DFT results

methyl-terminated amorphous SiO2 with residual OH (2.8 Si-CH3 and 1.4 OH per nm²), a model of SiOCH, reaction [C6H14Si]H* + RuO4 → [C6H14Si]ORuO2(OH)* at a full inhibitor layer of butyl(dimethylamino)dimethylsilane (bound by SiMe2(nBu)(NMe2) + H* → SiC6H15* + C2H7N; 0.7 per nm²), cell footprint 1.45 nm², gas pressure set to 10 Pa / transition-state theory on HSE06-D3(BJ)//r2SCAN+rVV10 (remark: not checked against measurements; its electronic state is in doubt; one patch of a glass that a learned potential made; the slab may have a lower form; with estimated vibrations) / Arrhenius activation energy of the reaction from the adsorbed state (250 °C): 0.90 eV / log10 of the rate constant of the reaction from the adsorbed state in s⁻¹ (250 °C): 4.0 / log10 of the reverse rate constant in s⁻¹ (250 °C): -9.0 / log10 of the reaction probability per collision (250 °C): -7.6